one Ga atom adsorbed on Si(111) with each topmost Si atom capped by a single F by PBEsol (remark: the same calculation in r2SCAN+rVV10 missed its lab check on metal adatoms; an idealized termination) -> Ead, free-atom reference (negative for exothermic adsorption) -1.798 eV
amorphous GaZnO_x (Ga/Zn = 5/1), Ga atom (bonded to 4 O at 1.82 to 1.91 Å) (the higher in coupling of 2 such), defect-free, melt-quenched sample 3 by LAK on r2SCAN geometries (remark: such values missed their lab check; a learned potential made the glass) -> NQCC C_Q for Ga-71 18.7 MHz
chd(ads) → cyclo[CH2CHCHCHCHCH](ads) + H(ads) on PF3-precovered Ir(111) (2.9 PF3 per nm²), 1.03 nm² cell, chd: 1,3-cyclohexadiene by optB88-vdW//rev-vdW-DF2 (remark: the same calculation in rev-vdW-DF2 missed its lab check on clean surfaces' barriers; any barrier to entering the layer is left out) -> transition-state energy relative to the gas-phase reactant -1.56 eV
rock-salt magnesium oxide, Ni substitutional on Mg, charge 0, spin 1, about Oh symmetry, nucleus: Ni with 6 O at 2.11 Å, part of the defect and with the most spin by r2SCAN on HSE06 geometries (remark: not checked against measurements) -> nuclear quadrupole coupling constant e²qQ/h of ⁶¹Ni 0.00 MHz
amorphous In-Ga-Zn-O (In:Ga:Zn = 4:2:3), O atom (neighbours Ga at 2.04 Å (which has 5 O), Zn at 2.06 Å (4 O), In at 2.11 Å (4 O), In at 2.26 Å (6 O); 2.77 Å from the defect) at an O vacancy (charge +2; the missing O was bonded to 1 In, 1 Ga and 1 Zn; nearest metals In at 2.3 Å, Zn at 2.7 Å, Zn at 2.7 Å, Ga at 3.2 Å and Ga at 3.4 Å), spectrum broadened by 1 eV, photon energies calibrated using the experimental ZnO peak by r2SCAN with half a core hole (remark: not checked against measurements; a learned potential made the glass; includes a lasting rearrangement of the glass) -> O K-edge σ_abs at peak 1 of 3 1.04 Mb, O K-edge XAS peak cross-section (peak 2 of 3) 0.95 Mb, σ_abs at the 3rd of 3 O K-edge peaks 0.61 Mb
Ru(cyclo[CH2CHCHCHCHCH]) adsorbed on Ru(0001) precovered with 3.9 CO per nm², A = 1.02 nm² by rev-vdW-DF2 -> shortest bond from adsorbate Ru to surface Ru 2.46 Å, maximum Ru-C bond length within the adsorbate 2.27 Å, d_max(C-C) within the adsorbate 1.51 Å
bare θ-TaN(0001), ending in Ta, C atom (in C4H12NSi; bonded to 3 H and Si) of reacted SiMe3(NMe2) (split into C4H12NSi (on Ta), CH2 (on Ta) and H (on Ta)), coverage 1.12 per nm² by r2SCAN+rVV10 (remark: the surface is metastable, as it has a lower form; other products may be lower) -> shortest C–H bond 1.09 Å, longest C-H bond distance 1.10 Å, interatomic distance between bonded C and Si atoms 1.90 Å, z coordinate relative to the highest non-hydrogen atom of the slab without adsorbate 3.5 Å
V_O+NH defect near the interface of orthorhombic-phase HfO2(100) on amorphous SiO2, offset 0.7 Å from interface no. 1 toward the interior of the orthorhombic HfO2 by HSE06 (remark: one site in one model; the passivant doesn't stay bonded at the defect; includes a wider rearrangement of the stack; its depth differs with its charge; this method missed its lab check) -> ε(+6/+4) above the valence band of orthorhombic-phase HfO2 1.68 eV